β-Li2SO4 (P21/c) by DFT (PBE) => calculated minimum direct energy gap 6.112 eV
Cd₃SeS₂ (Cmc2₁), (110) surface plane, 12.6 Å slab by DFT (PBEsol) => surface energy γ 0.36 J/m²
CoNiGeSi (Pmc21), (010) surface, 5.8 Å film by DFT (PBE) (remark: doubtful: it includes the strain energy of another functional's geometry) => surface energy γ 2.16 J/m²
PdSeS (Pca21), P substituting for S, 12.5% P by rev-vdW-DF2 => unit-cell parameter a 5.766 Å, b 6.916 Å, unit cell dimension c 5.824 Å, average bond length at the dopant site (3 nearest neighbors) 2.350 Å, change in average atomic volume -4.220 %
Pt2Mo-type VNi2 (Immm), (001) surface, 11.4 Å film by DFT (PBE) => N(E) within ~0.2 eV of EF 1.259 states/eV per atom
Nb₂CS₂, phosphorus on the sulfur site in a sheet, P doping level: 25% by DFT-LDA (remark: doubtful) => work function 5.98 eV
MoAs (P63/mmc) by DFT (PBE) => N(E) within ~0.4 eV of EF 0.492 states/eV per atom
RuNiAl₂ (P4/mmm), neutral nickel on the aluminum site, supercell of 32 atoms by DFT (PBEsol) => avg. 1NN radial relaxation around the defect (+ outward, − inward) -0.015 Å, max. displacement of host atoms 0.076 Å
MoNiSi (F-43m), Pd substituting for Ni, 1 in 8 by DFT (PBE) (remark: doubtful) => substitution energy E_sub 0.21 eV
InGaAlAs₃ (P3m1), (11-20) surface plane, 8.2 Å slab by DFT-LDA => ionisation energy 5.21 eV
GePbN₂O (Cm) by mBJ (remark: doubtful) => harmonic mean of the directional hole effective masses 1.943 m₀
Ga₂NP (P3m1) by PET-OMat-S (machine-learned potential) => cell volume per atom 16.1 Å³ per atom
diamond-cubic Ge (Fd-3m), (110) surface plane, hydrogen-terminated film, 10.0 Å thick by rSCAN => calculated minimum direct energy gap 1.337 eV
HfTiN (Pmn2₁) by DFT (PBE) => unit-cell parameter a 3.151 Å, b 5.212 Å, unit cell dimension c 5.117 Å, calculated density 9.501 g/cm3, mean nearest-neighbor separation 2.145 Å, closest atom–atom distance 2.104 Å
Sb₄S₃Se₃ (P2/m), 2D form, 1L by DFT-LDA => ionisation energy 5.57 eV
elpasolite Cs2NaScF6 (Fm-3m) by DFT (PBEsol) => calculated density 4.375 g/cm3, mean nearest-neighbor separation 2.277 Å, unit-cell parameter a 8.793 Å, mean nearest-neighbour (NN) distance of cesium for a coordination number of 12 3.114 Å; vs experiment: a = 8.853 Å (cubic, perovskite-related)
B20 PtAl (P213), (001) surface, 7.4 Å film by DFT (PBE) => work function 4.55 eV
Cs₂SnGeBrCl₅ (Pmmm) by PBE+D3 (remark: doubtful: the cell and its end members may not have kept one structure) => mixing enthalpy with respect to P4/mmm Cs₂SnGeBr₆ and P4/mmm Cs₂SnGeCl₆ -2.101 meV/atom
InGaSe₂ (Cm) by PBE+D3(BJ) => formation energy -0.51 eV/atom
K4Pb2P2BrCl (Immm) by SevenNet-l3i5 (machine-learned potential) (remark: doubtful: it relaxed to a cell whose proportions differ from the given one's by over 8%) => B0 23 GPa
MgGeO₃ (C2/m) by DFT (PBEsol) => calculated density 4.425 g/cm3, mean nearest-neighbor separation 1.805 Å, unit-cell parameter a 12.63 Å, b 3.037 Å, unit cell dimension c 5.795 Å, interaxial angle β in the conventional cell 101.9 degrees; vs experiment: MgGeO3 (ilmenite, R-3): density 4.97 g/cm³
GaAl5As3P3 (Pmm2) by DFT (PBE) => formation energy -0.52 eV/atom
Co₃O₄ (I4₁/amd) by DFT (PBEsol) => unit-cell parameter a 5.643 Å, unit cell dimension c 7.984 Å
PbCrO₄ (Cmmm) by DFT (PBEsol) => net magnetic moment μ 0.33 μ_B/atom